Computed values

KNaTa₂O₆ in Amm2, +3% isotropic strain within the (001) plane by GGA-PBEsol => d_max from K to its first coordination shell 2.891 Å, strain component in the direction normal to (001) -2.070 %